Within DFT-r2SCAN, the (0 0 1) surface of PdSi [Pnma] (MnP-type structure, axes b < a < c, 18.4 Å slab, with a stepped cut in a cell of 6.56 × 6.56 Å at 116°, for the outermost Si atom) is found to have a partial charge from Bader analysis of 0.21 e and a minimum Si-Si distance of 2.348 Å.